DFT results

r2SCAN predicts that the (01-18) surface of InGeAsS in R3m (remark: may be polar) has a surface energy γ of 0.56 J/m². r2SCAN predicts that the (210) Fe8Co7Ni surface in Pm-3m, #221 has a surface energy γ of 2.79 J/m². r2SCAN+rVV10 predicts that the (221) surface of Cu2S in Pn-3m has a surface energy γ of 0.27 J/m². r2SCAN gives the (010) surface of LaBiO2Te in Cmcm a surface energy γ of 0.59 J/m². r2SCAN predicts that the (110) surface of Sr3RuO5 in P4/mmm has a surface energy γ of 0.91 J/m². r2SCAN gives the (100) LiCaCuSiS4 surface in I-4, #82 a surface energy γ of 0.45 J/m². r2SCAN gives the (101) ZnAl2SiN4 surface in I-42m, #121 a surface energy γ of 2.97 J/m². r2SCAN gives the (310) ordered Ca2Ge0.5Si0.5 surface in Cmmm, #65 (remark: perhaps lowered by a distortion) a surface energy γ of 0.58 J/m². r2SCAN predicts that the (10-10) CoBO3 surface in P-31c, #163 (spin-restricted) has a surface energy γ of 1.86 J/m². r2SCAN predicts that the (10-10) Hf2AuC surface in P63/mmc, #194 has a surface energy γ of 1.69 J/m². r2SCAN predicts that the (10-2) Cu2Hg3Ga2S2Cl6 surface in P-1, #2 has a surface energy γ of 0.09 J/m². r2SCAN predicts that the (011) Be3GeSiON4 surface in Imm2, #44 (remark: may be polar) has a surface energy γ of 2.66 J/m². r2SCAN gives the (114) surface of MoB in I41/amd a surface energy γ of 3.06 J/m². r2SCAN predicts that the (10-1) PaTa2B3O12 surface in P-1, #2 has a surface energy γ of 0.67 J/m². r2SCAN gives the (0001) surface of Al3Ti5N9H2 in R3m a surface energy γ of 0.06 J/m². r2SCAN gives the (120) CdGeO3 perovskite surface a surface energy γ of 0.91 J/m². r2SCAN predicts that the (10-14) TiFe4Co2Al2Si3 surface in P-3m1, #164 (spin-restricted) has a surface energy γ of 2.46 J/m². r2SCAN predicts that the (11-20) surface of In7GaSe8 in R3m has a surface energy γ of 0.72 J/m². r2SCAN predicts that the (100) Ti2Co2SnSe surface in P-4m2, #115 (spin-restricted) (remark: may be polar) has a surface energy γ of 1.88 J/m². r2SCAN predicts that the (110) ordered Sr0.5Ca0.5MnBiH surface in P4mm, #99 has a surface energy γ of 0.90 J/m². r2SCAN+rVV10 predicts that the (10-10) RbAu3SnSi2Te6 surface in P3, #143 has a surface energy γ of 0.25 J/m². r2SCAN predicts that the (011) HgP2 surface in Pna21, #33 (remark: may be polar) has a surface energy γ of 0.51 J/m². r2SCAN predicts that the (001) surface of Li2BaSiS4 in I-42m has a surface energy γ of 0.59 J/m². r2SCAN+rVV10 predicts that the (201) surface of Rb2SnBr2F2 in Pnma has a surface energy γ of 0.20 J/m². r2SCAN gives the (101) In2TeO6 surface in P42/mnm, #136 a surface energy γ of 1.35 J/m². r2SCAN+rVV10 gives the (0001) Rh3AlBi2 surface in P-62m, #189 a surface energy γ of 0.93 J/m². r2SCAN gives the (100) LaSnF surface in P4/nmm, #129 a surface energy γ of 0.46 J/m². r2SCAN gives the (11-22) AlNb3O6 surface in P6322, #182 a surface energy γ of 1.83 J/m². r2SCAN+rVV10 predicts that the (321) CsRbCd2MnTe4 surface in Ima2, #46 has a surface energy γ of 0.34 J/m². r2SCAN predicts that the (11-1) ZnI2Cl surface in C2, #5 (remark: may be polar) has a surface energy γ of 0.22 J/m². r2SCAN gives the (110) surface of KSbTe2 in Fd-3m (remark: perhaps lowered by a distortion) a surface energy γ of 0.20 J/m². r2SCAN+rVV10 predicts that the (001) Zr11Sn2Te3 surface in F222, #22 has a surface energy γ of 1.52 J/m².